Sn5Si7 (Cm)
functional: PET-OMat-S (machine-learned potential)
polycrystalline shear modulus in the Voigt-Reuss-Hill approximation: 33.40 GPa
Young's modulus E in the Hill approximation: 83.54 GPa
Poisson's ratio (Voigt–Reuss–Hill average): 0.251
empirical-model Hv: 5.044 GPa
polycrystalline longitudinal elastic wave velocity v_l: 4.913 km s⁻¹
speed of sound (shear waves, polycrystal): 2.835 km s⁻¹